Q: What does DFT-r2SCAN give for AcW4Mo2N9 [Amm2]?
A: The shear elastic modulus is 103 GPa and the Young's modulus (Y) is 267 GPa.

Q: What does r²SCAN+D4 give for Nb2TeBr3 [P-1]?
A: The shear elastic modulus is 17 GPa and the Young's modulus (Y) is 43 GPa.

Task: estimate the DFT-r2SCAN result for Ni4Be2Zn2Si [I4mm].
Answer: shear elastic modulus 64 GPa and Young's modulus (Y) 170 GPa

Task: estimate the DFT-r2SCAN result for Sc2W5B7 [Cmcm].
Answer: shear elastic modulus 219 GPa and Young's modulus (Y) 525 GPa

Task: estimate the DFT-r2SCAN result for TiNbNi6 [Pmm2].
Answer: shear elastic modulus 85 GPa and Young's modulus (Y) 225 GPa

Q: What does r²SCAN+rVV10 give for Na2CuAs [Cmcm]?
A: The shear elastic modulus is 22 GPa and the Young's modulus (Y) is 55 GPa.

Q: What does DFT-r2SCAN give for Ir3PdSi2 [P-4m2]?
A: The shear elastic modulus is 78 GPa and the Young's modulus (Y) is 211 GPa.

Q: What does DFT-r2SCAN give for Pd5B [P2_1/c]?
A: The shear elastic modulus is 44 GPa and the Young's modulus (Y) is 121 GPa.

Q: What does DFT-r2SCAN give for KRu2P2 [I4/mmm]?
A: The shear elastic modulus is 35 GPa and the Young's modulus (Y) is 86 GPa.

Task: estimate the DFT-r2SCAN result for In4S3 [Pnnm].
Answer: shear elastic modulus 18 GPa and Young's modulus (Y) 44 GPa

Task: estimate the DFT-PBEsol result for KZn7Pd7NbF48 [P1].
Answer: shear elastic modulus 22 GPa and Young's modulus (Y) 53 GPa

Task: estimate the DFT-PBEsol result for Mg6B14O26(SO4) [R3].
Answer: shear elastic modulus 93 GPa and Young's modulus (Y) 230 GPa

Task: estimate the DFT-r2SCAN result for SrCaAlSbO6 [Pc].
Answer: shear elastic modulus 101 GPa and Young's modulus (Y) 256 GPa

Q: What does DFT-r2SCAN give for CuScS2 [P3m1]?
A: The shear elastic modulus is 41 GPa and the Young's modulus (Y) is 107 GPa.

Task: estimate the DFT-r2SCAN result for NiIr3O6 [P2/m].
Answer: shear elastic modulus 88 GPa and Young's modulus (Y) 236 GPa

Q: What does DFT-r2SCAN give for Sr11CaGdBi11Cu12S36 [Pm]?
A: The shear elastic modulus is 28 GPa and the Young's modulus (Y) is 71 GPa.